Computed values

formula	symmetry	system	functional	remark	result
Ir2BiO6	P-31m	(11-20) surface, 10.6 Å film	HSE06	not the ground state; doubtful	E_vac − E_CBM 5.6 eV
rhombohedral Fe6V7(10-11)	R-3m	11.9 Å thick	PBEsol	doubtful	mean distance to the closest neighbouring atom 2.329 Å; height difference between the highest and lowest nuclei in the film 11.32 Å; shortest interatomic distance d_min 2.265 Å
rhombohedral Ag5Sn	R32	-	r2SCAN	-	length of lattice vector a 5.117 Å; lattice parameter c 14.47 Å
tetragonal CaZn5Zr4	P4/mmm	-	HSEsol	-	computed band gap Eg 0.0 eV
Zr2Ti2SiGe3Te4	Fmm2	-	PBEsol	-	mean Si–neighbor distance (8 nearest neighbors) 2.706 Å
cubic AuCa2Ga(110)	Fm-3m	5.1 Å thick	r2SCAN	-	mean distance to the closest neighbouring atom 2.931 Å; height difference between the highest and lowest nuclei in the film 2.847 Å; shortest interatomic distance d_min 2.890 Å
orthorhombic ClKORb2(110)	Cmcm	3.9 Å thick	r2SCAN	-	computed band gap Eg 1.2 eV
orthorhombic Ag5AuTi4	Amm2	-	r2SCAN	-	ΔHf 0.0 eV per atom
beta-Ti3Au	Pm-3n	Ta substituting for Au, 1 in 8	AM05	-	density of states within about 0.4 eV of the Fermi energy 1.263 states/eV per atom
hexagonal Ge2Ni3Ti	P6_3/mmc	point defect Sn(Ge), 1/12 substitution	TM	doubtful: it includes the strain energy of another functional's geometry	substitutional energy 0.7 eV
monoclinic Ge3S2Se	P2_1/m	point defect Cl(S) (site 2 of 2), 1/8 substitution	rVV10	-	computed largest energy gap near the Fermi level 0.674 eV; computed energy of the lowest unoccupied state relative to the highest occupied state 0.000 eV
tetragonal CoGeZr	P4/nmm	-	PBEsol	-	average volume per atom 15 Å^3/atom
monoclinic Pb3Se12SrZr4	Pm	-	SevenNet-l3i5 (machine-learned potential)	-	ΔHf -1.1 eV per atom
monoclinic CdK2O4Pb	P2/m	neutral point defect Pb(Cd), 32-atom simulation cell	HSE06	-	computed energy of the lowest unoccupied state relative to the highest occupied state 1.178 eV
monoclinic Cl2H3Rb5	C2/m	-	GAM	-	computed smallest direct gap 3.121 eV
trigonal Al5AsInN5	P3m1	point defect S(N) (site 1 of 5), 1/15 substitution	PBEsol	-	substitutional energy 1.8 eV